With revPBE, we obtain for tetragonal dimolybdenum nitride a Mo spin moment of 0.00 μ_B. Calculations on monoclinic dimolybdenum trisulfide (P2₁/m, no. 11) with PBE+D3 yield a Mo spin moment of 0.00 μ_B. Calculations on Mo5Ge3 (P63/mcm) with LAK yield a Mo spin moment of 0.51 μ_B. With LDA, we obtain for MoF5 (C2/m) a Mo spin moment of 0.36 μ_B.